SrPd2Bi2 in P4/nmm by DFT-PBE → magnetic moment 0.00 μB/atom
Mg2Ti4C3O3 in P-3m1, No. 164 by DFT-r2SCAN → magnetic moment 0.00 μB/atom